DFT results

With r²SCAN, we obtain for V₃MoN₄ (P6̄m2) a magnetic moment of 0.00 μB per atom. With r²SCAN, we obtain for TaVSi (Pnma) a magnetic moment of 0.00 μB per atom. Calculations on lead monotelluride (P6₃/mmc) with r2SCAN+rVV10 yield a magnetic moment of 0.00 μB per atom. Calculations on Ca2Cu9Au (Immm) with r²SCAN yield a magnetic moment of 0.00 μB per atom.